Simulation summary

compound	system	method	remark	reactant complex energy with respect to the isolated molecule and the empty glass [eV]
a-Si₄O₅N₂	reaction Si-O + HCl → Si-Cl + H-O of one molecule with one Si-O bond, one site selected for a low-lying transition state and product, d(Si–O) = 1.64 Å, ∠Si–O–Si = 94°, attacked Si with 3 O and 1 N neighbors, leaving O with 2 Si	PBE0-D3(BJ) on r2SCAN+rVV10 geometries	not checked against measurements; a learned potential made the glass	-0.47
organosilica glass (SiCOH) with Si:CH3 = 3:1 (model composition Si₃₀C₁₀O₅₅H₃₀)	reaction Si-O + CH3OH → Si-OCH3 + H-O of one molecule with one Si-O bond, attack on Si bonded to 4 O, cleaving one typical 1.6 Å bond to O that bridges 2 Si at 147°	rev-vdW-DF2 on r2SCAN+rVV10 geometries	not checked against measurements; the glass is a bond-switching model	-0.28
a-Y₂O₃	reaction Y-O + NH3 → Y-NH2 + H-O of one molecule with one Y-O bond, for one 2.12 Å bond chosen for a low-energy transition state, attacked Y bonded to 5 O, leaving O bonded to 4 Y at 96°, 98° and 160° to that bond	r2SCAN on r2SCAN+rVV10 geometries	not checked against measurements; a learned potential made the glass; other bonds change too; the search is unsure in glasses with a metal	0.04
amorphous GeSe	reaction Ge-Ge + HCl → Ge-Cl + H-Ge of one molecule with one Ge-Ge bond, at one 2.5 Å bond picked as typical, with the attacked Ge bonded to 3 Se and 1 Ge, and the leaving Ge to 4 Ge at angles of 82°, 107° and 112° to the bond	r2SCAN+rVV10	not checked against measurements; a learned potential made the glass	0.54
a-GeSe₂	reaction Se-Se + HBr → Se-Br + H-Se of one molecule with one Se-Se bond, at one 2.36 Å bond picked as typical, with the attacked Se bonded to 1 Ge and 1 Se, and the leaving Se to 1 Se and 1 Ge at an angle of 101° to the bond	PBE0-D3(BJ) on r2SCAN+rVV10 geometries	not checked against measurements; a learned potential made the glass	-0.29
amorphous hydrogenated silicon with 10 at.% hydrogen content (simulated as H₁₂Si₁₀₈)	reaction Si-H + NH3 → Si-NH2 + H2 of one molecule with one Si-H bond, one 1.5 Å Si–H bond picked for a low transition state, attacked Si bonded to H at 1.50 Å and Si at 2.32, 2.36 and 2.37 Å, leaving H bonded to 1 Si	r2SCAN on r2SCAN+rVV10 geometries	not checked against measurements; a learned potential made the glass; some cells of the glass have a lower form	0.12
H-containing amorphous SiOCN (11 at.% H, simulated as Si₄₀O₄₀N₁₈C₁₀H₁₄)	reaction Si-C + CH3OH → Si-OCH3 + H-C of one molecule with one Si-C bond, at a representative 1.86 Å Si–C bond, attacked Si coordinated by 2 O, 1 N and 1 C, leaving C by 2 H and 2 Si at 109°, 110° and 112° to the bond	r2SCAN on r2SCAN+rVV10 geometries	not checked against measurements; the glass is a bond-switching model	-0.45
hydrogen-free silicon oxycarbide glass with 9 atomic percent carbon (simulated as Si₄₂C₁₀O₆₄)	reaction Si-C + HBr → Si-Br + H-C of one molecule with one Si-C bond, at one 1.97 Å Si–C bond selected for a low transition-state energy, attacked Si coordinated by 2 O and 2 C, leaving C by 4 Si at 84°, 104° and 129° to that bond	rev-vdW-DF2 on r2SCAN+rVV10 geometries	not checked against measurements; the glass is a bond-switching model	-0.21
a-WO₃	reaction W-O + HCl → W-Cl + H-O of one molecule with one W-O bond, at one 1.7 Å bond picked for a low transition state, with the attacked W bonded to 5 O, and the leaving O to 1 W	r2SCAN+rVV10	not checked against measurements; a learned potential made the glass; its cells are open ones, with large voids; the search is unsure in glasses with a metal	-0.42
a-CaMgSi₂O₆	reaction Ca-O + NH3 → Ca-NH2 + H-O of one molecule with one Ca-O bond, one 2.31 Å Ca–O bond picked for a low transition state and a low product, attacked Ca bonded to 6 O, leaving O bonded to 1 Si and 2 Ca at 108° and 132° to the bond	r2SCAN on r2SCAN+rVV10 geometries	not checked against measurements; a learned potential made the glass; other bonds change too; the search is unsure in glasses with a metal	-0.20
borophosphosilicate glass with three B and two P to 14 Si (modelled as Si28B6P4O75)	reaction Si-O + H2S → Si-SH + H-O of one molecule with one Si-O bond, at one 1.6 Å bond picked for a low product, with the attacked Si bonded to 4 O, and the leaving O to 1 B and 1 Si at an angle of 140° to the bond	PBE0-D3(BJ) on r2SCAN+rVV10 geometries	not checked against measurements; the glass is a bond-switching model	-0.38
a-As₂Se₃	reaction As-As + H2 → As-H + H-As of one molecule with one As-As bond, one 2.54 Å As–As bond picked for a low transition state, attacked As bonded to 2 Se and 1 As, leaving As bonded to 2 Se and 1 As at 84° and 99° to the bond	rev-vdW-DF2 on r2SCAN+rVV10 geometries	not checked against measurements; a learned potential made the glass	-0.02